Compound & Symmetry & Theory & Result \\
\hline
NaLi$_3$InVO$_6$ & #1 & GGA-PBEsol & theoretical density 3.470 g/cm³; average nearest-neighbor distance ⟨d$_{NN}$⟩ 1.857 Å; lattice parameter a 4.990 Å; unit-cell parameter b 5.716 Å; c lattice constant 5.836 Å; mean Li–neighbor distance (4 nearest neighbors) 1.991 Å \\
RbW$_2$O$_6$ & #227 & DFT-LDA & theoretical density 6.758 g/cm³; average nearest-neighbor distance ⟨d$_{NN}$⟩ 2.063 Å; lattice parameter a 10.26 Å; mean Rb–neighbor distance (6 nearest neighbors) 3.220 Å \\
FeWCoNi & Cmme & GGA-PBEsol & theoretical density 12.90 g/cm³; average nearest-neighbor distance ⟨d$_{NN}$⟩ 2.494 Å; lattice parameter a 5.036 Å; unit-cell parameter b 7.269 Å; c lattice constant 5.026 Å; mean W–neighbor distance (12 nearest neighbors) 2.534 Å \\
Hg$_2$MgZn$_3$Se$_6$ & #1 & GGA-PBEsol & theoretical density 6.057 g/cm³; average nearest-neighbor distance ⟨d$_{NN}$⟩ 2.486 Å; lattice parameter a 7.160 Å; unit-cell parameter b 7.163 Å; c lattice constant 7.172 Å; mean Zn–neighbor distance (4 nearest neighbors) 2.454 Å \\
Ti2SnSi3O12 & P1 & GGA-PBEsol & theoretical density 2.927 g/cm³; average nearest-neighbor distance ⟨d$_{NN}$⟩ 1.682 Å; lattice parameter a 5.234 Å; unit-cell parameter b 5.764 Å; c lattice constant 9.230 Å; mean Ti–neighbor distance (4 nearest neighbors) 1.802 Å \\
Ba$_2$Sr$_2$Hf$_3$ZrO$_{12}$ & #99 & GGA-PBEsol & theoretical density 7.426 g/cm³; average nearest-neighbor distance ⟨d$_{NN}$⟩ 2.230 Å; lattice parameter a 5.854 Å; c lattice constant 8.278 Å; mean Hf–neighbor distance (6 nearest neighbors) 2.067 Å; mean Zr–neighbor distance (6 nearest neighbors) 2.076 Å \\
Hf2TiNbO8 & I-4m2 & GGA-PBE & theoretical density 8.255 g/cm³; average nearest-neighbor distance ⟨d$_{NN}$⟩ 2.155 Å; lattice parameter a 5.008 Å; c lattice constant 10.04 Å; mean Nb–neighbor distance (8 nearest neighbors) 2.147 Å; mean Ti–neighbor distance (8 nearest neighbors) 2.155 Å \\
BiSb$_5$Te$_5$Se & #156 & PBE+D3(BJ) & theoretical density 6.910 g/cm³; average nearest-neighbor distance ⟨d$_{NN}$⟩ 3.012 Å; lattice parameter a 4.283 Å; c lattice constant 23.21 Å; mean Bi–neighbor distance (3 nearest neighbors) 2.980 Å; mean Sb–neighbor distance (3 nearest neighbors) 2.998 Å \\
ordered Zr$_{0.75}$Ti$_{0.25}$O$_2$ & #121 & GGA-PBE & theoretical density 5.499 g/cm³; average nearest-neighbor distance ⟨d$_{NN}$⟩ 1.988 Å; lattice parameter a 5.070 Å; c lattice constant 10.56 Å; mean Zr–neighbor distance (4 nearest neighbors) 2.108 Å; mean Ti–neighbor distance (4 nearest neighbors) 1.859 Å \\
Al$_4$As$_3$PO$_{16}$ & #82 & GGA-PBEsol & theoretical density 2.647 g/cm³; average nearest-neighbor distance ⟨d$_{NN}$⟩ 1.677 Å; lattice parameter a 7.180 Å; c lattice constant 15.08 Å; mean As–neighbor distance (4 nearest neighbors) 1.699 Å; mean P–neighbor distance (4 nearest neighbors) 1.546 Å \\
Sr$_2$ZrTiO$_6$ & #225 & GGA-PBEsol & theoretical density 5.275 g/cm³; average nearest-neighbor distance ⟨d$_{NN}$⟩ 2.137 Å; lattice parameter a 8.024 Å; mean Sr–neighbor distance (12 nearest neighbors) 2.838 Å \\
Ti4C2Te3Se & Amm2 & rev-vdW-DF2 & theoretical density 5.153 g/cm³; average nearest-neighbor distance ⟨d$_{NN}$⟩ 2.359 Å; lattice parameter a 5.844 Å; unit-cell parameter b 5.842 Å; c lattice constant 12.78 Å; mean Te–neighbor distance (4 nearest neighbors) 2.861 Å \\